Al0.67Sc0.33N (wurtzite), Ti content 18.8% of cation sites, compensating cation vacancies 6.25% of cation sites, zero stress, one Al20Sc16Ti9N48 special quasirandom structure (SQS) / HSE06 on r²SCAN+rVV10 geometries (remark: this method missed its lab check) / calculated bandgap (counting any defect levels): 2.27 eV